compound; space group; functional; result
LaIr; I41md; r2SCAN; "ρ_calc 10.86 g cm⁻³; energy above the lowest-energy combination of other phases 357 meV per atom; cohesion energy 5.97 eV per atom; DOS at EF 0.06 per eV per atom"
Pd9Mn7; I4/mmm, #139; r2SCAN; "shear modulus of elasticity 67 GPa; E 175 GPa"
W6In4N9; P-6m2, #187; r2SCAN+rVV10; total magnetic moment per atom 0.0 μB per atom
Cd7Mg8AgTe16; P1, #1; r2SCAN; formation energy -0.8 eV per atom